First-principles data

Au2Cu (001) surface (space group C2/c, No. 15), 11.4 Å thick film by PET-MAD-S 1.6 (machine-learned potential) → surface energy 1.00 J/m2
rock-salt MnO (001) surface, 8.9 Å thick film by GGA-PBE (remark: not the ground state) → surface energy 0.51 J/m2
ThGeTe (100) surface (space group I4/mmm, No. 139), 6.3 Å thick film by r²SCAN (remark: doubtful: the cells may differ in a second way, such as a distortion that only some of them made, so their differences needn't come from the stated change) → surface energy 1.03 J/m2
ordered Sc0.5Al0.5N (11-20) surface (space group R3m, No. 160), 8.1 Å thick film by vdW-DF-cx (remark: doubtful: it includes the strain energy of another functional's geometry) → surface energy 1.83 J/m2
CoRuSi2 (100) surface (space group P21, No. 4), 9.2 Å thick film by r²SCAN (remark: doubtful: it includes the strain energy of another functional's geometry) → surface energy 2.72 J/m2
delafossite InCuO2 (10-10) surface (space group R-3m, No. 166), 5.7 Å thick film by GGA-PBEsol → surface energy 1.34 J/m2
AuHf2 (001) surface (space group I4/mmm, No. 139), 5.8 Å thick film by r²SCAN (remark: doubtful: it includes the strain energy of another functional's geometry) → surface energy 2.98 J/m2
15R-ZnS (space group R3m), (11-20) surface, 5.7 Å film by GGA-PBEsol → surface energy 0.54 J/m2
Ba2Ge (space group Pnma), (010) surface, 8.2 Å film by GGA-PBE → surface energy 0.44 J/m2
bronze-phase TiO2 (110) surface, 7.2 Å thick film by r²SCAN → surface energy 0.73 J/m2; vs experimental value: TiO2 (rutile, P42/mnm): mean surface energy 2.2 J/m² (calorimetry)
MnP-type PdGe (001) surface (space group Pnma, No. 62), 12.4 Å thick film by r²SCAN (remark: doubtful: it includes the strain energy of another functional's geometry) → surface energy 1.34 J/m2
CuBiSeO (100) surface (space group P4/nmm, No. 129), 4.0 Å thick film by MACE-MPA-0+D3(BJ) (machine-learned potential) → surface energy 0.66 J/m2
thortveitite (Sc2Si2O7) (space group C2/m, No. 12), (110) face, 10.2 Å thick film by SevenNet-0+D3(BJ) (machine-learned potential) → surface energy 1.14 J/m2
SnSi2O6 (001) surface (space group C2/c, No. 15), 5.1 Å thick film by rigid-ion Morse (force field) → surface energy 2.08 J/m2
Ga (space group Cmce), (010) surface, 15.5 Å film by MS2 (remark: doubtful: it includes the strain energy of another functional's geometry) → surface energy 1.11 J/m2; vs experimental value: Ga (Cmce): mean surface energy 0.77 J/m² (293 K)
Pt2Mo-type Ni2V (001) surface, 3.8 Å thick film by r²SCAN (remark: doubtful: it includes the strain energy of another functional's geometry) → surface energy 3.00 J/m2
dhcp La (space group P63/mmc), (0001) surface, 6.1 Å film by WC (remark: doubtful: it includes the strain energy of another functional's geometry) → surface energy 0.77 J/m2
Pb5Se3Te2 (space group C2/m), (100) surface, 19.1 Å film by DFT-LDA (remark: doubtful: it includes the strain energy of another functional's geometry) → surface energy 0.46 J/m2
FeTeS (space group Pmn21), (100) surface, 9.0 Å film by GGA-PBEsol (remark: doubtful) → surface energy 1.21 J/m2
NiPtGeSi (010) surface (space group Pmc21, No. 26), 6.0 Å thick film by revPBE (remark: doubtful: it includes the strain energy of another functional's geometry) → surface energy 1.54 J/m2
YCuOS (11-20) surface (space group R3m, No. 160), 7.6 Å thick film by WC (remark: doubtful: it includes the strain energy of another functional's geometry) → surface energy 0.99 J/m2
SnPd2Li (110) surface (space group Fm-3m, No. 225), 8.9 Å thick film by PET-OMat-S (machine-learned potential) → surface energy 0.83 J/m2
W2MoSi6 (space group C222), (001) surface, 6.6 Å film by r2SCAN+rVV10 (remark: doubtful: it includes the strain energy of another functional's geometry) → surface energy 2.44 J/m2
NbNaO3 (11-20) surface (space group R3c, No. 161), 8.2 Å thick film by GGA-PBEsol → surface energy 1.03 J/m2
Ga2NAs (space group R3m), (11-20) surface, 7.2 Å film by GGA-PBEsol → surface energy 0.28 J/m2
NbP (11-20) surface (space group P-6m2, No. 187), 8.2 Å thick film by MS2 (remark: doubtful: it includes the strain energy of another functional's geometry) → surface energy 2.56 J/m2
IrWO4 (100) surface (space group P-421m, No. 113), 6.9 Å thick film by GGA-PBE → surface energy 1.16 J/m2
L12 Fe3Ga (space group Pm-3m), (111) surface, 6.2 Å film by MACE-MPA-0 (machine-learned potential) → surface energy 1.74 J/m2
NiSb2 (space group Pnnm), (010) surface, 15.9 Å film by r²SCAN (remark: doubtful: it includes the strain energy of another functional's geometry) → surface energy 0.84 J/m2
CsMn2P2 (space group I4/mmm), (101) surface, 3.6 Å film by GGA-PBEsol → surface energy 1.01 J/m2
Al2GaNi2 (11-20) surface (space group P3m1, No. 156), 8.0 Å thick film by DFT-LDA → surface energy 1.90 J/m2
rhombohedral GeSb2Te4 (10-11) surface, 11.2 Å thick film by MACE-MPA-0 (machine-learned potential) → surface energy 0.16 J/m2